Mg3O4V (P2/c) | r2SCAN+U | shear modulus μ: 127 GPa | Young's modulus: 306 GPa
FLa3Mo4O16 (P-1) | r2SCAN | shear modulus μ: 27 GPa | Young's modulus: 70 GPa